First-principles data

Cd2AuAgSb2 (11-20) surface (space group R3m, rhombohedral), 9.4 Å thick film
functional: GGA-PBE
surface energy σ: 0.44 J m⁻²

WMo2Si6 (space group C222), (001) surface, 6.6 Å film
functional: rSCAN
remark: doubtful: it includes the strain energy of another functional's geometry
surface energy σ: 2.05 J m⁻²